Computed values

## interstitial H near the interface of pseudomorphic In0.5Ga0.5As on InP(001), 1.1 Å into the InP from interface 1, bonded to 1 P at charge +1, bonded to 2 In at charge -1
TASK results
remark: one site in one model; a metastable level in HSE06; the same calculation in HSE06 missed its lab check
transition level above valence band of In0.5Ga0.5As (0/-1): 0.37 eV